{"compound": "hafnia", "space_group": "Pca21, no. 29", "system": "(N_O–Sc_Hf) defect complex, charge +1, spin 1/2, on the O site with 3 Hf at a mean 2.10 Å, about C1 symmetry, nucleus: Sc with 6 O at 1.99 to 2.27 Å and 1 N at 2.08 Å, part of the defect, 2.08 Å from the atom with the most spin", "method": "r2SCAN on HSE06 geometries", "remark": "the electron may be partly the host's own", "local spin population from Voronoi analysis [electrons]": 0.000}